Formula; Case; Method; Electron affinity χ [eV]
MoS4W; In replacing Mo (InMo) in a sheet, in-plane strain εxx = εyy = +1%, 25% In; PBE; 5.46